DFT results

alpha-Al2O3 (R-3c), C on O's site next to Hf on Al's site, charge 0, spin 1/2, about C1 symmetry
functional: DD-PBE0 on HSE06 geometries
net spin on all the Al atoms: 0.03 electrons
net spin on all the C atoms: 0.75 electrons
net spin on all the Hf atoms: 0.07 electrons
net spin on all the O atoms: 0.16 electrons